Computed values

Crystal; Space group; Theory; Calculated smallest direct gap [eV]
TlYS2; R-3m, #166; vdW-DF-C09; 2.377